Task: estimate the GFN1-xTB (tight binding) result for Ga4As3N (P-43m).
Answer: H$_{V}$ (empirical estimate) 4.893 GPa, longitudinal sound velocity v$_{l}$ (polycrystalline) 4.561 km/s, transverse sound velocity v$_{t}$ of the polycrystalline aggregate 2.508 km/s and Θ$_{D}$ (elastic) 302.4 K

Task: estimate the PBE result for hexagonal La$_{2}$AlAs$_{3}$ (P$\bar{6}$m2, #187).
Answer: volume 27 Å3/atom

Task: estimate the LDA result for Pb2ZrTiO6 (P4/mmm) (at 5 GPa).
Answer: theoretical E$_{g}$^dir 2.213 eV

Task: estimate the LDA result for cubic ordered CoAl$_{0.5}$Ga$_{0.5}$ (Fm$\bar{3}$m, #225) (keeping the Co$_{2}$MnGa lattice).
Answer: theoretical E$_{gap}$ 0.0 eV

Experiment gives Ca3SiO5 (R3m) a formation enthalpy of -2929 kJ/mol (hatrurite, 298 K).
Q: What does PBE give for rhombohedral Ca$_{3}$SiO$_{5}$?
A: The heat of formation is -3.0 eV/atom.

Q: What does GW (G0W0@PBE) give for InAl2Sb3 (P3m1) (+1% uniaxial strain along [1-100])?
A: The theoretical E$_{g}$^dir is 0.891 eV.

Q: What does SevenNet-0 (machine-learned potential) give for hexagonal Zr$_{2}$V (P$\bar{6}$m2, #187)?
A: The isotropic shear modulus μ (Hill approximation) is 20.09 GPa, the VRH-averaged elastic modulus E is 56.45 GPa, the elastic stiffness coefficient c$_{11}$ is 124.0 GPa, the elastic stiffness coefficient c$_{12}$ is 89.20 GPa, the elastic stiffness coefficient c$_{13}$ is 77.13 GPa and the elastic stiffness coefficient c$_{33}$ is 156.1 GPa.

Q: What does PBE give for Ca3SiO (Imma) (+2% biaxial strain in the (001) plane, other dimensions held)?
A: The average distance from each atom to its closest neighbor is 2.541 Å, the d$_{min}$(Ca–first shell) is 2.401 Å and the longest center-to-vertex distance in the Ca coordination polyhedron is 2.428 Å.

Task: estimate the r2SCAN result for monoclinic ordered Hf$_{0.75}$Zr$_{0.25}$N (C2/m, #12) (uniaxial strain ε = +1.5% along [010]).
Answer: average DOS within approximately ±0.2 eV of the Fermi level 0.307 states/eV per atom, strain energy 2.942 meV atom⁻¹ and uniaxial stress (+ tensile, − compressive) 5.474 GPa

Task: estimate the PBEsol result for orthorhombic PbGe$_{2}$SiO$_{8}$ (Cmmm, #65).
Answer: calculated density 6.991 g/cc, average distance from each atom to its closest neighbor 1.874 Å, length of lattice vector a 6.257 Å, lattice constant b 6.451 Å, c-axis lattice parameter 5.985 Å and average distance from the Pb site to its 6 nearest neighbors 2.112 Å

Task: estimate the HSE06@PBE result for a freestanding sheet of Tl$_{4}$O$_{3}$ (biaxial in-plane strain ε = +2%).
Answer: VBM depth below vacuum 5.2 eV

Task: estimate the PBE result for ZrTiO4 (P-4m2) (at 8 GPa).
Answer: volume 10 Å3/atom

Task: estimate the PBEsol result for orthorhombic ordered Ba$_{0.5}$Ca$_{0.5}$HfO$_{3}$ (Imm2, #44).
Answer: heat of formation -3.5 eV/atom

Task: estimate the PBE result for Hf2TiCrN4 (P2/m) (+1.5% biaxial strain in the (100) plane, other dimensions held).
Answer: average distance from each atom to its closest neighbor 2.196 Å, d$_{min}$(N–first shell) 2.177 Å and longest center-to-vertex distance in the N coordination polyhedron 2.251 Å

Task: estimate the PET-MAD-S 1.6 (machine-learned potential) result for rhombohedral InBP$_{2}$ (R3m, #160) (biaxially strained by +2% in the (0001) plane).
Answer: volume 19 Å3/atom

Task: estimate the HSE06@PBE result for rhombohedral AlBN$_{2}$ (R3m, #160) (uniaxially strained by +1% along [0001], zero transverse strain).
Answer: theoretical E$_{g}$^dir 5.329 eV

Q: What does PBE give for Sc7InN8 (C2/m) (-1% biaxial strain in the (010) plane)?
A: The hole effective mass (harmonic mean over directions) is 0.406 m₀, the strain energy is 3.254 meV atom⁻¹ and the average in-plane stress (tensile positive) is -4.528 GPa.

Task: estimate the PBE result for hexagonal Mn$_{3}$Pt$_{12}$Al (P$\bar{6}$m2, #187).
Answer: volume 15 Å3/atom

Q: What does PBEsol give for TiTa4VC4 (C2/m)?
A: The theoretical E$_{gap}$ is 0.0 eV.

Task: estimate the LDA result for orthorhombic Ti$_{4}$VCN$_{4}$ (Immm, #71).
Answer: theoretical E$_{gap}$ 0.0 eV

Task: estimate the PBE result for hexagonal ordered Ba$_{0.5}$Sr$_{0.5}$MnO$_{3}$ (P$\bar{6}$m2, #187) (remark: not the ground state).
Answer: magnetization M 0.6 Bohr magnetons per atom

Q: What does PBEsol give for a freestanding sheet of MoSe$_{2}$ (keeping the NbSe$_{2}$ lattice)?
A: The average distance from each atom to its closest neighbor is 2.549 Å, the geometric thickness (center to center of the outermost atoms) is 3.226 Å and the average distance from the Mo site to its 6 nearest neighbors is 2.549 Å.

Experiment gives TiAl (γ, P4/mmm) a melting point of 1460 °C (incongruent).
Task: estimate the r2SCAN result for TiAl (Cmcm).
Answer: average DOS within approximately ±0.2 eV of the Fermi level 0.714 states/eV per atom, avg. Fermi velocity v$_{F}$ 3.591 10⁵ m/s and T$_{m}$ 1532 K

Q: What does PBE give for rutile-type ZrO$_{2}$ (remark: doubtful: it includes the strain energy of another functional's geometry)?
A: The relative energy E$_{rel}$ (reference: P42/nmc structure) is 7.17 meV atom⁻¹.